First-principles data

PBE+D3(BJ) predicts that a neutral vacant S site (site 1 of 3) in trigonal ordered SnS₁.₅Te₀.₅ [P3m1, #156] (24 atoms per supercell) has a N(E) within ~0.4 eV of E_F of 0.275 states/eV per atom.
DFT-PBEsol gives an As-for-Te substitution in cubic SnTe₂ [Pa-3, #205] (site fraction 1/16) a N(E) within ~0.4 eV of E_F of 0.306 states/eV per atom.
DFT-PBEsol gives WMo [Amm2] a N(E) within ~0.4 eV of E_F of 0.559 states/eV per atom.
PBE+D3(BJ) gives a neutral vacant S site (next to 3 W) in hexagonal TaWS₄ [P-6m2, #187] (24 atoms per supercell) a N(E) within ~0.4 eV of E_F of 0.388 states/eV per atom.
DFT-PBEsol predicts that trigonal Hf₂SSe₂Te [P3m1, #156] ((0001) biaxial strain ε_∥ = +1.2%, ordered-cell indexing) has a N(E) within ~0.4 eV of E_F of 0.171 states/eV per atom.
DFT-PBE predicts that a neutral Nb antisite on the Ti site in tetragonal ZrTiNbN₃ [I4mm, #107] (biaxially strained by -1% in the (001) plane, cell of 30 atoms) has a N(E) within ~0.4 eV of E_F of 0.389 states/eV per atom.
revTPSS predicts that a neutral B vacancy (site 2 of 3) in hP12-WB2 [P63/mmc] (48-atom cell) has a N(E) within ~0.4 eV of E_F of 0.278 states/eV per atom.
DFT-PBEsol gives an As-for-Si substitution (next to 3 Cr, 5 Ge and 2 W) in orthorhombic WCrGe₂Si₂ [Amm2, #38] (site fraction 1/12) a N(E) within ~0.4 eV of E_F of 0.276 states/eV per atom.
DFT (LDA) predicts that a neutral vacant O site (next to 3 Al and 1 Cu) in cubic CuGaAl₄O₈ [F-43m, #216] (28 atoms per supercell) has a N(E) within ~0.4 eV of E_F of 0.014 states/eV per atom.
vdW-DF-cx gives an Al-for-Ga substitution in cubic Li₂AuGa [F-43m, #216] (site fraction 1/8) a N(E) within ~0.4 eV of E_F of 0.305 states/eV per atom.
DFT-PBEsol predicts that a neutral Rh-on-Se antisite in CuRh2Se4 [I41/amd] (28-atom cell) (remark: doubtful) has a N(E) within ~0.4 eV of E_F of 0.595 states/eV per atom.
r2SCAN+SOC gives CdI2-type PtSe₂ a N(E) within ~0.4 eV of E_F of 0.210 states/eV per atom.
optB86b-vdW gives trigonal NbMoSSe₃ [P3m1, #156] (remark: doubtful) a N(E) within ~0.4 eV of E_F of 0.377 states/eV per atom.
DFT-PBEsol predicts that tetragonal Cu₁₅Al₄ [P4/mmm, #123] has a N(E) within ~0.4 eV of E_F of 0.313 states/eV per atom.
DFT-PBE gives neutral H at an interstitial site in cubic NbC [F-43m, #216] (32 atoms per supercell) a N(E) within ~0.4 eV of E_F of 0.472 states/eV per atom.
DFT-r2SCAN predicts that monoclinic Hf₂ZrTiSi₄ [Pm, #6] has a N(E) within ~0.4 eV of E_F of 0.291 states/eV per atom.